crystal; symmetry; case; method; remark; result
Mg2Al2Se5; P-3m1, no. 164; Al self-interstitial; r2SCAN+rVV10 with HSE06 band edges; further charges may be stable; "E_ZPL (hole capture, initial charge +2) 1.27 eV; Franck–Condon relaxation energy on hole trapping by the +2 charge state 1.44 eV; mean phonon energy ħω for hole capture at q = +2 24 meV; lower bound on the electron–phonon coupling strength (Huang–Rhys S) for hole capture at defect charge +2 60.0; crossing-point barrier for nonradiative multiphonon hole capture by the center in charge state +2 0.01 eV"
L12 CoPt3; -; dilute Mo solute; DFT (r2SCAN); "it replaces Co; with a chemical potential of -0.44 eV for the replaced atom"; dissolution energy from the elemental solute -1.18 eV
TiW(001) surface; Amm2, no. 38; Ti3W termination above Ti; DFT (r2SCAN); -; vacuum work function 4.50 eV
Ag2PdP2O7(20-1) surface; C2/c, no. 15; a half layer of PdO2 termination above O, from the bulk band edges; DFT (r2SCAN); -; E_vac − E_VBM 7.07 eV
huntite-type TbFe3(BO3)4(11-23) surface; -; a half layer of O termination above a half layer of Fe, B, 2 O, 2 O (out of 3 O), a half layer of B, Fe, 2 O, 2 O, B (out of BO) and 2 Fe, from the bulk band edges; hybrid DFT (HSE06); 4f levels left out; electron affinity 4.22 eV
InP; -; In-on-P antisite defect, in the growth environment that most promotes this defect; r2SCAN+rVV10 with HSE06 band edges; -; E_form (EF at midgap) 2.26 eV
Cr(SO4)F(001) surface; C2/c, no. 15; a half layer of Cr termination above O; r2SCAN+U; -; "position of filled surface states above the valence band edge 0.36 eV; isotropic part of the surface stress tensor (positive for tension) 0.1 N/m"
tetragonal SnO; -; N on the O site adjacent to Na on the Sn site; DFT (r2SCAN); -; "minimum computed energy of the pair at 4.24 Å relative to the pair at its shortest separation (total charge -2) -0.62 eV; minimum computed energy of the pair at 4.41 Å relative to the pair at its shortest separation (total charge -2) -0.46 eV"
BiGaTeO6; P312; self-trapped electron; DFT (r2SCAN); -; "self-trapping energy 0.61 eV; level depth from the CBM (E_CBM − E) 1.93 eV; structural distortion energy ΔE_dist 1.32 eV; barrier height for site-to-site hopping 0.43 eV"
D88 V5Si3; -; dilute Cu solute; DFT (r2SCAN); it replaces V; "dissolution enthalpy under solute-saturated conditions 0.95 eV; volume change ΔV -1.6 Å³ per solute atom"
ScWN3; P2_1/m, no. 11; Mg on the Sc site; r2SCAN with HSE06 band edges; further charges may be stable; "acceptor ionization energy (1-/0) 0.36 eV; Ec − ε(1-/0) 2.23 eV"
Ta2O5(021) surface; Pbam, no. 55; O termination above TaO; DFT (r2SCAN); -; O surface-atom displacement along the outward normal, referenced to the slab center 0.45 Å